| crystal | symmetry | system | functional | remark | result |
|---|---|---|---|---|---|
| SrBaF2 | No. 166 | (0001) in-plane biaxial strain of +3% | HSE06 hybrid DFT | without LO-TO splitting | ω_max(Γ) 277 cm-1 |
| D019 InNi3 | - | -1.6% [1-100] uniaxial strain | r2SCAN meta-GGA | - | V/N 12.6 Å3/atom |
| BaScCuSe3 | Cmcm | - | vdW-DF2 | - | electron effective mass m* 0.73 m_0 |
| nitrosyl chloride | No. 14 | external pressure of 6 GPa | r²SCAN+D3(BJ) | without LO-TO splitting | ω_max(Γ) 2014 cm-1 |